Task: estimate the PBEsol on r²SCAN+rVV10 geometries result for the TiN/Al0.67Sc0.33N/TiN stack in short circuit ((0001)-oriented wurtzite film, Ti-terminated (111) electrodes) (8 cation planes thick, ordered alloy with zigzag chains of the rarer cation, rock-salt TiN strained to fit the film, abrupt single-domain model, polarized from bottom to top, with one added H atom in the layer of cation plane 6 from the bottom, one per 55 Å², neutral cell) (remark: not checked against measurements; the electrode is strained by up to 5.6%).
Answer: E_f of the added H vs. H2 at 0 K (uncorrected) 0.98 eV